First-principles data

Task: estimate the r²SCAN+rVV10 result for one Ar atom in amorphous SnO2 (at one cell's bottleneck, in a ring of 5 Sn and 5 O atoms, centred 1.1 Å from the nearest atom of the undisturbed glass, closest contact Ar to O 2.54 Å, at the transition state) (remark: a learned potential made the glass; bonds of the glass change; a lower path may be missing).
Answer: harmonic wavenumber of the guest with the glass held still (highest mode) 290 cm-1 and harmonic wavenumber of the guest with the glass held still (2nd highest mode) 190 cm-1